formula & symmetry & case & functional & remark & ²⁹Si a$_{iso}$ [MHz] & anisotropic ²⁹Si hyperfine constant b (A∥ = a + 2b) [MHz] \\
\hline
4H-SiC & P63mc & B on C's site next to Cl on C's site, 4H polytype, charge +1, spin 1/2, on the hexagonal site of C and the quasi-cubic site of C, about Cs symmetry, nucleus: Si with 4 C at 1.88 to 1.91 Å and 1 Si at 2.62 Å, 2.62 Å from the atom with the most spin, mean of 2 alike & DD-PBE0 on HSE06 geometries & the isotropic part lacks core polarization & -25.1 & -1.07 \\